Calculated properties

| Crystal | Space group | Case | Functional | Remark | Result |
|---|---|---|---|---|---|
| ferroelectric orthorhombic hafnium oxide | - | Sc_Hf–Mg_Hf complex, charge 0, spin 1/2, about C1 symmetry, nucleus: O with 3 Hf at 2.05 to 2.26 Å, 2.48 Å from the atom with the most spin | hybrid DFT (HSE06) | a lower, rearranged state exists; the electron may be partly the host's own; the sign means little, as η is near 1 | CQ(¹⁷O) 2.29 MHz; EFG asymmetry (Vxx − Vyy)/Vzz 0.92 |
| sapphire (alumina) | - | Y_Al–Cl_O complex, charge 0, spin 1/2, about C1 symmetry, nucleus: O with 3 Al at 1.80 to 1.91 Å and 1 Y at 2.16 Å, 2.16 Å from the atom with the most spin | DD-PBE0 on HSE06 geometries | this charge is never the stable one; the sign means little, as η is near 1 | CQ(¹⁷O) -3.09 MHz |
| monoclinic zirconia | P2_1/c | Ta_Zr defect, charge 0, spin 1/2, about C1 symmetry, nucleus: O with 1 Ta at 2.12 Å and 3 Zr at 2.16 to 2.27 Å, 2.12 Å from the atom with the most spin | DD-PBE0 on HSE06 geometries | the sign means little, as η is near 1 | CQ(¹⁷O) 1.08 MHz |